Calculated properties

1. cubic MgZnSn in F-43m: r2SCAN meta-GGA 11 component of the elastic stiffness tensor in Voigt notation 88.8 GPa, 12 component of the elastic stiffness tensor in Voigt notation 41.4 GPa, 44 component of the elastic stiffness tensor in Voigt notation 35.9 GPa
2. orthorhombic GaCrTe3 in Pnma: r2SCAN+rVV10 electron effective mass 1.00 m_0
3. orthorhombic FrHPo in Amm2: r2SCAN+rVV10 resistivity–mean free path product along the worst axis 370 ×10⁻¹⁶ Ω m²
4. monoclinic Hf3Pd2Al4 in C2/m: r2SCAN meta-GGA ε_2 at 3 eV excluding the intraband (Drude) term 12, ε_2 at 5 eV excluding the intraband (Drude) term 11
5. LiPdGa in P-3m1: r2SCAN meta-GGA DOS at the Fermi level 0.29 per eV per atom
6. cubic CaPdBi in F-43m: r2SCAN+rVV10 calcium 3d density of states at the Fermi energy per eV per calcium atom 0.46, palladium 4d density of states at the Fermi energy per eV per palladium atom 0.47, bismuth 6s density of states at the Fermi energy per eV per bismuth atom 0.016, bismuth 6p density of states at the Fermi energy per eV per bismuth atom 1.07
7. rhombohedral PdGa12Al6 in R-3: r2SCAN meta-GGA average Bader volume per Pd atom 21.5 Å^3, average Bader volume per Ga atom 20.4 Å^3, average Bader volume per Al atom 13.3 Å^3
8. rhombohedral SrRh2Cu in R3m: r2SCAN meta-GGA average interband ε₂ between 800 and 2500 nm 25